{"formula": "TiO2 with an amorphous structure", "case": "reaction Ti-O + CH3OH → Ti-OCH3 + H-O of one molecule with one Ti-O bond, at a typical 1.97 Å bond making Ti–O–Ti angles of 102° and 145°, target Ti bonded to 6 O, leaving O to 3 Ti", "xc": "PBE0-D3(BJ) on r2SCAN+rVV10 geometries", "remark": "the same calculation in r2SCAN+rVV10 missed its lab check on reaction energies; a learned potential made the glass; other bonds change too; the search is unsure in glasses with a metal; the attacked bond doesn't fully break", "E(product) − E(empty glass) − E(free molecule) [eV]": 2.50}
{"formula": "elementary step CH3OH* → CH3* + OH* over Mo(321) at a PhEt precoverage of 1.2 per nm²", "case": "1.67 nm² cell, PhEt: ethylbenzene", "xc": "rev-vdW-DF2", "remark": "not checked against measurements", "surface reaction energy ΔE, each adsorbate in its own cell [eV]": -2.37}
{"formula": "the reaction SiN(CH3)2* + H* → HN(CH3)2* + Si* on Sc/Si-terminated ScSi(010) (axes c < a < b)", "xc": "rev-vdW-DF2", "remark": "not checked against measurements", "surface reaction energy ΔE, each adsorbate in its own cell [eV]": -0.07}
{"formula": "the reaction Ni(tmeda)Cl2* → Ni(tmeda)Cl* + Cl* on Al-terminated NiAl(100)", "case": "tmeda: tetramethylethylenediamine", "xc": "r2SCAN+rVV10//rev-vdW-DF2", "remark": "this method puts whole depositions too far uphill; may be bound too weakly, as this method favours another spin", "surface reaction energy ΔE, each adsorbate in its own cell [eV]": -0.29}
{"formula": "the reaction Co(PF3)3* → Co(PF3)2* + PF3* on Co(0001)", "xc": "r2SCAN+rVV10//rev-vdW-DF2", "remark": "this method puts whole depositions too far uphill; a bond is so stretched that an adsorbate may be little more than its pieces; a ligand is bound by another atom than usual; its magnetic state may differ from rev-vdW-DF2's", "surface reaction energy ΔE, each adsorbate in its own cell [eV]": -0.03}
{"formula": "MoOBr(ads) → MoBr(ads) + O(ads) on Mo3Si(110) (Si termination, Si precoverage 17.7 nm⁻²)", "case": "cell cross-section 1.35 nm^2", "xc": "r2SCAN+rVV10//rev-vdW-DF2", "remark": "this method puts whole depositions too far uphill; the surface itself rearranges; an adsorbed state may be short-lived; the search may have missed a lower arrangement of the layer", "surface reaction energy ΔE, each adsorbate in its own cell [eV]": -0.85}
{"formula": "La2O3 (0001) (hexagonal, hydroxylated, 10.0 OH/nm²)", "case": "reaction O-H* + O-AlMeCl* → (O)2AlCl* + CH4 (later ligand exchange; following O-H* + AlMe2Cl → O-AlMeCl* + CH4; the grafted Al is bonded to one O and one OH of the surface), periodic surface cell, 1.20 nm²", "xc": "ωB97M-V//r2SCAN+rVV10", "remark": "not checked against measurements", "net reaction energy to the desorbed, separated products [eV]": 0.78, "energy change of reaction to the separated products at the most favorable site identified [eV]": -0.36, "reaction energy, final state = products on the surface before desorption [eV]": 1.08}
{"formula": "Ge(111), with one H on each top Ge atom", "case": "etch step (*Ge)3GeH + Br(g) → (*Ge)3Ge• + HBr(g) (Br• taking H), 1.25 nm² cell", "xc": "HSE06-D3(BJ)//r2SCAN+rVV10 with a ωB97M-V cluster correction", "remark": "not checked against measurements; without the halogen atom's spin-orbit coupling", "ΔE (separated reactants → separated products) [eV]": -0.69, "E(adsorbed products) − E(separated reactants) [eV]": -0.84}
{"formula": "(2×1)-reconstructed Si0.5Ge0.5(100) surface with each dimer atom terminated by one fluorine atom", "case": "etch step (*GeF)(*Si)2SiF + F2(g) → (*GeF)(*Si)SiF2 + *SiF (F2 breaking the Si-Si back bond), silicon atom with starting bonds of 1.59 Å to fluorine, 2.35 and 2.35 Å to silicon and 2.47 Å to germanium, losing the 2.35 Å bond, 1.22 nm² simulation cell", "xc": "HSE06-D3(BJ)//r2SCAN+rVV10", "remark": "not checked against measurements; one random arrangement of the alloy", "energy change on forming the product from the separated reactants [eV]": -7.03}
{"formula": "Hf2Si2O5N2 with an amorphous structure", "case": "reaction Si-O + HCl → Si-Cl + H-O of one molecule with one Si-O bond, mean value for 3 representative bonds", "xc": "rev-vdW-DF2 on r2SCAN+rVV10 geometries", "remark": "the same calculation in r2SCAN+rVV10 missed its lab check on reaction energies; a learned potential made the glass; the search is unsure in glasses with a metal; many such bonds gave no path; at some sites the attacked bond doesn't fully break", "E(product) − E(empty glass) − E(free molecule) [eV]": 2.11}
{"formula": "TiSi2O6 with an amorphous structure", "case": "reaction Ti-O + NH3 → Ti-NH2 + H-O of one molecule with one Ti-O bond, one bond chosen as representative, 1.79 Å long, coordination 5 O at the attacked Ti and 2 Ti at the leaving O, angle at that O 120°", "xc": "rev-vdW-DF2 on r2SCAN+rVV10 geometries", "remark": "the same calculation in r2SCAN+rVV10 missed its lab check on reaction energies; a learned potential made the glass; other bonds change too; the search is unsure in glasses with a metal; the attacked bond doesn't fully break", "E(product) − E(empty glass) − E(free molecule) [eV]": 0.45}
{"formula": "a-SiO2 (1 OH per 6 Si, Si36O75H6 supercell)", "case": "reaction Si-O + HBr → Si-Br + H-O of one molecule with one Si-O bond, attack on the Si of an SiO4 unit at one 1.63 Å bond chosen for a low saddle point, leaving O shared by 2 Si with a bridging angle of 136°", "xc": "r2SCAN+rVV10", "remark": "this method missed its lab check on reaction energies; the glass is a bond-switching model", "E(product) − E(empty glass) − E(free molecule) [eV]": 0.16}
{"formula": "dissociation step *CHCO → *CH + *CO on the (110) facet of RuAl terminated by both Al and Ru", "xc": "RPBE//rev-vdW-DF2", "remark": "not checked against measurements", "surface reaction energy ΔE, each adsorbate in its own cell [eV]": -1.50}
{"formula": "otherwise H-covered 4H-SiC(0001)", "case": "reaction SiCl4(g) → SiCl3* + Cl* (dissociative adsorption) at two neighbouring top atoms (bare Si and bare Si), 0.98 nm² cell", "xc": "HSE06-D3(BJ)//r2SCAN+rVV10", "remark": "not checked against measurements; its electronic state is in doubt", "E(product) − E(separated reactants) [eV]": -3.21}
{"formula": "AlCl3* → AlCl2* + Cl* on the Al-terminated Ni2Al3(10-11) surface", "xc": "rev-vdW-DF2", "remark": "this method puts whole depositions too far uphill", "surface reaction energy ΔE, each adsorbate in its own cell [eV]": 0.09}
{"formula": "reaction Rh(cod)(Cp)* + O* → Rh(cyclo[CCHCHCHCH])(cod)* + OH* on Rh(100)", "case": "cod: 1,5-cyclooctadiene", "xc": "RPBE//rev-vdW-DF2", "remark": "this method puts whole depositions too far uphill; an adsorbate's ring lies on the surface, and has nearly left its metal", "surface reaction energy ΔE, each adsorbate in its own cell [eV]": -1.23}
{"formula": "β-Si3N4(0001) surface with 6.0 NH2/nm² and 6.0 NH/nm²", "case": "reaction Ga-N-H* + AlCl3 → Ga-N-AlCl2* + HCl (next cycle's ligand exchange; following N-H* + GaMe3 → N-GaMe2* + CH4 and then N-GaMe2* + NH3 → N-GaMe(NH2)* + CH4 and then N-GaMe(NH2)* + NH3 → N-Ga(NH2)2* + CH4; the grafted Ga is bonded to one N and one NH2 of the surface), slab area 1.50 nm² per cell", "xc": "RPBE//r2SCAN+rVV10", "remark": "not checked against measurements; other bonds change too", "ΔE_rxn (separated reactants → separated products) [eV]": -0.23, "ΔE_rxn from separated reactants to products still adsorbed on the surface [eV]": -1.69, "volatile by-product desorption energy [eV]": 1.45}
{"formula": "bond scission of adsorbed CH2CH(CH2)O that gives CH2CHCH2* and O* on platinum (111)", "xc": "RPBE//rev-vdW-DF2", "remark": "not checked against measurements", "surface reaction energy ΔE, each adsorbate in its own cell [eV]": -0.14}
{"formula": "cyclo[CH2CH2CH2CH2CH2]* → cyclo[CH2CH2CH2CH2CH]* + H* on the Si-terminated (110) surface of Mo5Si3", "xc": "optB88-vdW//rev-vdW-DF2", "remark": "not checked against measurements", "surface reaction energy ΔE, each adsorbate in its own cell [eV]": -0.17}
{"formula": "elementary step CH3CH2OH* → CH3CHOH* + H* on O-covered Ru(0001) with 9.8 preadsorbed O atoms per nm²", "case": "cell cross-section 1.02 nm^2", "xc": "r2SCAN+rVV10//rev-vdW-DF2", "remark": "not checked against measurements", "surface reaction energy ΔE, each adsorbate in its own cell [eV]": 0.75}
{"formula": "β-ZrF4(100) carrying one extra ZrF4 formula unit", "case": "ligand transfer F* + Sn(acac)2 → acac* + SnF(acac), which hands acac to the added Zr atom (originally bonded to 6 F), 1.54 nm^2 surface supercell", "xc": "rev-vdW-DF2//r2SCAN+rVV10", "remark": "not checked against measurements", "overall reaction energy for the lowest-energy surface structure found, separated reactants to separated products [eV]": -0.97}
{"formula": "iodine transfer from adsorbed SiFI3 to the Si-terminated HfSi(210) surface (b < c < a setting) to form adsorbed SiFI2", "xc": "rev-vdW-DF2", "remark": "not checked against measurements; an adsorbate has partly split", "surface reaction energy ΔE, each adsorbate in its own cell [eV]": -0.80}
{"formula": "reaction Al(C2H5)2(dmap)* → Al(C2H5)(dmap)* + C2H5* on Al/Cu-terminated θ-CuAl2(101)", "case": "dmap: 1-dimethylamino-2-propoxide", "xc": "RPBE//rev-vdW-DF2", "remark": "this method puts whole depositions too far uphill", "surface reaction energy ΔE, each adsorbate in its own cell [eV]": -0.60}
{"formula": "amorphous SiO2 (densified)", "case": "reaction Si-O + HCl → Si-Cl + H-O of one molecule with one Si-O bond, one bond chosen as representative, 1.63 Å long, coordination 4 O at the attacked Si and 2 Si at the leaving O, angle at that O 124°", "xc": "r2SCAN+rVV10", "remark": "this method missed its lab check on reaction energies; the glass is a bond-switching model; the attacked bond doesn't fully break", "E(product) − E(empty glass) − E(free molecule) [eV]": 1.79}